Computed values

We ran PBEsol on a (11$\bar{2}$0)-oriented surface of trigonal BaYZn$_2$Ge$_2$ [P$\bar{3}$m1] (4.2-Å-thick slab) and found that its surface energy per unit area is 1.05 J/m^2.

When a (11$\bar{2}$0)-oriented surface of rhombohedral Pb$_3$CdS$_2$Se$_2$ [R$\bar{3}$m] (8.3-Å-thick slab) is calculated with HISS+SOC (remark: doubtful: it includes the strain energy of another functional's geometry), the surface energy per unit area is 0.15 J/m^2.

When a (110)-oriented surface of monoclinic Co$_3$CuAl$_4$ [P2/m] (4.6-Å-thick slab) is calculated with PBEsol, the surface energy per unit area is 1.83 J/m^2.

When a (100)-oriented surface of monoclinic Mg$_2$HfO$_4$ [C2/m] (15.8-Å-thick slab) is calculated with HSE06, the surface energy per unit area is 0.74 J/m^2.